Computed values

a freestanding ZrO2 membrane with (001) faces and 6 cation layers, derived from the polar oIII polymorph (Pca2_1) (polar c axis, 1×2 supercell, 2 OH⁻ adsorbed on the positive surface and as many H⁺ on the negative, 1 Sr substituting for Zr and 1 O vacancy, all per 53 Å² cell, dopants in the central layers) was studied in r²SCAN on r²SCAN+rVV10 geometries (remark: not checked against measurements; sensitive to the arrangement of H; its sign can depend on which middle layer the dopants took), where its vacuum-level step change ΔΔE_vac (doped minus undoped, positive minus negative side of the polarisation) equals -1.40 eV.